At the hybrid DFT (HSE06) level, As at the Si position paired with Mg at the Si position (As_Si–Mg_Si) in 4H-silicon carbide (4H polytype, charge 0, spin 1/2, on the quasi-cubic site of Si and the quasi-cubic site of Si, about C1 symmetry, nucleus: Si with 4 C at 1.87 to 1.89 Å, 1.87 Å from the atom with the most spin) (remark: the isotropic part lacks core polarization) shows a ²⁹Si isotropic hyperfine coupling constant of 28.5 MHz and a ²⁹Si anisotropic hyperfine parameter b (with A∥ = a + 2b) of 0.48 MHz. At the DD-PBE0 on HSE06 geometries level, Co in an interstitial position (Co_i) in zincblende SiGe (an ordered alloy, charge +1, spin 1, about Td symmetry, nucleus: Si with 4 Ge at 2.40 to 2.44 Å and 1 Co at 2.45 Å, 2.45 Å from the atom with the most spin, mean of 4 alike) (remark: the isotropic part lacks core polarization) shows a ²⁹Si isotropic hyperfine coupling constant of -4.49 MHz and a ²⁹Si anisotropic hyperfine parameter b (with A∥ = a + 2b) of 1.31 MHz. At the PBEsol on HSE06 geometries level, Au on Si's site next to interstitial Li in diamond cubic Si in Fd-3m (charge +1, spin 3/2, about C3v symmetry, nucleus: Si with 4 Si at 2.34 to 2.40 Å and 1 Li at 2.45 Å, 4.02 Å from the atom with the most spin, mean of 3 alike) (remark: the ground state is unsure; the isotropic part lacks core polarization) shows a ²⁹Si isotropic hyperfine coupling constant of -1.97 MHz and a ²⁹Si anisotropic hyperfine parameter b (with A∥ = a + 2b) of -1.49 MHz. At the PBEsol on HSE06 geometries level, vanadium at the Si position in sinoite (disilicon dinitride oxide) (charge 0, spin 1/2, about C1 symmetry, nucleus: Si with 1 O at 1.62 Å and 3 N at 1.71 to 1.73 Å, 3.07 Å from the atom with the most spin) (remark: the isotropic part lacks core polarization) shows a ²⁹Si isotropic hyperfine coupling constant of -13.7 MHz and a ²⁹Si anisotropic hyperfine parameter b (with A∥ = a + 2b) of -0.67 MHz.